F⁻-induced W–O bond scission in the WO₃ model cluster WO₂(OH)-OWO₂OH in water, 3 additional explicit water molecules, 1 M etchant, pathway in which the metal first binds the incoming group by r2SCAN-D4/SMD//B3LYP-D4 (remark: this method missed its lab check; includes the metal's uptake of water; the metal may hold too few waters; forms with a further bridge, which can be much lower, were left out) -> ΔG of the reactant complex vs. separated reactants (25 °C) -58.2 kJ mol⁻¹, activation free energy from the separated reactants to the first transition state (W–F bond formation) at 25 °C -48.1 kJ mol⁻¹, G(intermediate) − G(separated reactants) at 25 °C (bond intact, new non-aqua ligand on the metal) -85.4 kJ mol⁻¹, G_rel of the product complex (25 °C, reference: infinitely separated reactants) -62.8 kJ mol⁻¹